Q: What does PET-MAD-S 1.6 (machine-learned potential) give for monoclinic Al$_{2}$In$_{3}$P$_{3}$Sb$_{2}$ in Cm?
A: The longitudinal sound velocity v$_{l}$ (polycrystalline) is 4.651 km/s, the transverse sound velocity v$_{t}$ of the polycrystalline aggregate is 2.561 km/s and the Θ$_{D}$ (elastic) is 283.8 K.

Q: What does PBE+D3(BJ) give for a sheet of orthorhombic Sn$_{2}$NBr in Pmn2$_{1}$ (1-layer slab)?
A: The valence band maximum below the vacuum level is 5.31 eV.

Q: What does optB88-vdW give for a P dopant on a Te site (PTe) in hexagonal MoSeTe in P-6m2 (1 out of 8) (remark: doubtful: it includes the strain energy of another functional's geometry)?
A: The ΔE$_{sub}$ is 0.26 eV.

Q: What does DFT-r2SCAN give for an orthorhombic W$_{3}$Mo$_{2}$Si$_{10}$(001) slab in Fmmm (thickness t = 11.3 Å) (remark: doubtful)?
A: The electronic density of states near the Fermi level (within about 0.2 eV) is 0.361 states/eV per atom.

Q: What does DFT-PBE give for a rhombohedral NaYS$_{2}$(11-20) slab in R-3m (thickness t = 7.9 Å)?
A: The valence band maximum below the vacuum level is 5.00 eV.

Task: estimate the DFT-PBE result for a C16 Zr$_{2}$Ni(101) slab in I4/mcm (thickness t = 4.1 Å).
Answer: γ$_{surf}$ 1.70 J/m^2

Task: estimate the PET-OMat-S+D3(BJ) (machine-learned potential) result for a sheet of monoclinic Sb$_{4}$S$_{3}$Te$_{3}$ in Cm (2-layer slab).
Answer: energy of cleavage 0.42 J/m^2

Task: estimate the DFT-PBEsol result for L21 TiRu$_{2}$Al (remark: doubtful).
Answer: electronic density of states near the Fermi level (within about 0.4 eV) 0.727 states/eV per atom

Task: estimate the DFT-PBEsol result for a MnP-type ZrTe(001) slab (thickness t = 10.5 Å).
Answer: electronic density of states near the Fermi level (within about 0.2 eV) 0.924 states/eV per atom

Q: What does DFT-r2SCAN give for a tetragonal BaWO$_{4}$(110) slab in I4$_{1}$/amd (thickness t = 8.5 Å)?
A: The γ$_{surf}$ is 0.45 J/m^2.

Q: What does DFT-PBE give for a Si(111) slab (9.4 Å film with H-terminated surfaces)?
A: The valence band maximum below the vacuum level is 4.81 eV.

Q: What does DFT (LDA) give for the (100) surface of Co2PtAl in I4/mmm (9.1 Å film) (remark: doubtful: it includes the strain energy of another functional's geometry)?
A: The γ$_{surf}$ is 2.55 J/m^2.